1. Zr2Ti2Au (Cmmm): EAM (force field) (remark: doubtful: it relaxed to a cell whose proportions differ from the given one's by over 8%) Hill shear modulus 25.87 GPa, Hill-averaged Young's modulus 71.97 GPa, Hill-averaged Poisson ratio 0.391, vL (polycrystal) 4.290 km s⁻¹, polycrystalline transverse sound velocity 1.816 km s⁻¹, Debye temperature (elastic) 224.8 K
2. Ir3Co (Pm-3m), +2.4% biaxial strain in the (001) plane: DFT-r2SCAN density of states within about 0.2 eV of the Fermi energy 1.460 states/eV per atom, average Fermi velocity 3.896 10⁵ m/s, elastic strain energy 26.63 meV atom⁻¹, mean in-plane stress (negative in compression) 12.67 GPa
3. InPdZrLi (P-43m): DFT-r2SCAN mass density 7.530 g cm⁻³, mean nearest-neighbour distance 2.764 Å, a-axis length 6.556 Å, average distance from the In site to its 8 nearest neighbors 2.840 Å
4. Mn2CoSn3 (Cmmm): PBEsol+DMFT theoretical band-gap energy 0.00 eV
5. Fe2SrBa3Se9 (P3m1), at 3 GPa: WC (remark: not the ground state) magnetic moment 0.01 μB/atom
6. CoFeBaP2 (C2): DFT-r2SCAN density of states within about 0.4 eV of the Fermi energy 0.494 states/eV per atom, total-energy difference E − E(ordered I-4m2) 5.250 meV atom⁻¹
7. MgZnMo2N4 (P-3m1), -3.6% uniaxial strain along [0001]: PET-OMat-S (machine-learned potential) elastic strain energy 23.31 meV atom⁻¹, longitudinal stress in uniaxial tension (+) or compression (−) -21.23 GPa
8. Mn3Al2B2 (Cmmm), spins alternating (100) planes: TASK magnetic moment 0.00 μB/atom
9. NbSiSe (P4/nmm), +1.6% biaxial strain in the (001) plane, other dimensions held: DFT (LDA) density of states within about 0.2 eV of the Fermi energy 0.444 states/eV per atom
10. Pt3Cu3Co2 (Pm): TASK magnetic moment 0.60 μB/atom
11. GaPtSr (P2_13): PET-OMat-S (machine-learned potential) formation energy -0.82 eV per atom
12. GaIn2Sb3 (C2/c): BEEF-vdW (remark: doubtful: it includes the strain energy of another functional's geometry) total-energy difference E − E(ordered Immm) -1.369 meV atom⁻¹
13. C5H12Se4 (I-4): rVV10 (remark: doubtful) effective mass of electrons 0.49 m0
14. MoSe2 (C2/m), +2.25% biaxial strain in the (100) plane: r²SCAN+rVV10 elastic strain energy 11.80 meV atom⁻¹, mean in-plane stress (negative in compression) 3.734 GPa
15. Mn5Pt (Pmmm): TASK density of states within about 0.2 eV of the Fermi energy 0.889 states/eV per atom
16. La5Ag4Sn (P4/mmm), on the lattice of La5Ag4Al: DFT-r2SCAN mean nearest-neighbour distance 3.286 Å, average distance from the Sn site to its 8 nearest neighbors 3.367 Å